Calculated properties

Crystal  Case  Method  Remark  Result
oxidative attack of H2O2 together with HF on the Si–Si bond of the silicon model cluster SiH(SiH3)(OH)-SiH3 in water  3 further explicit waters, etchant at 1 mol/L, its parts already together, one-step oxidation  DLPNO-CCSD(T)/CBS//B3LYP-D4 plus ωB97M-V/SMD solvation  this method missed its lab check  Gibbs energy of the reactant complex relative to the separated reactants (25 °C) 21.6 kJ/mol; Gibbs energy of the transition state relative to the separated reactants (2 Si-O bonds form, Si-Si breaks, O-O breaks and 3 H transfers, 25 °C) 98.4 kJ/mol; Gibbs energy of the product complex relative to the separated reactants (25 °C) -518.0 kJ/mol
cleavage of the Si-C bond of Si(OH)3-C6H5 by water in aqueous solution, with Si(OH)3-C6H5 as a cluster model of a low-k film as made or after a plasma  3 further explicit waters, in pure water, direct path with no adduct  ωB97M-V/C-PCM//B3LYP-D4  this method missed its lab check  Gibbs energy of the reactant complex relative to the separated reactants (25 °C) 10.2 kJ/mol; Gibbs energy of the transition state relative to the separated reactants (Si-O forms, Si-C breaks and 4 H transfers, 25 °C) 171.4 kJ/mol; Gibbs energy of the product complex relative to the separated reactants (25 °C) -76.3 kJ/mol